First-principles data

Zr12AgZn3 in #123
functional: r2SCAN
resistivity times mean free path along worst axis: 25.4 ×10⁻¹⁶ Ω m²

WCoNi4 in #12
functional: r2SCAN
resistivity times mean free path along worst axis: 20.0 ×10⁻¹⁶ Ω m²
spin polarisation of current: 2 %

VNi6Pt in #187
functional: r2SCAN
resistivity times mean free path along worst axis: 11.4 ×10⁻¹⁶ Ω m²
spin polarisation of current: 13 %

Co5Pt in #123
functional: r2SCAN
resistivity times mean free path along worst axis: 11.6 ×10⁻¹⁶ Ω m²
spin polarisation of current: 49 %

Ba3ZrRu2O9 in #194
functional: r2SCAN
resistivity times mean free path along worst axis: 157 ×10⁻¹⁶ Ω m²
spin polarisation of current: -95 %

Pd5HgSe in #123
functional: r2SCAN
resistivity times mean free path along worst axis: 26.9 ×10⁻¹⁶ Ω m²

La2Zn4Ge3Si in #115
functional: r2SCAN
resistivity times mean free path along worst axis: 122 ×10⁻¹⁶ Ω m²

Ba2Pd3Cu in R-3m
functional: r2SCAN
resistivity times mean free path along worst axis: 21.4 ×10⁻¹⁶ Ω m²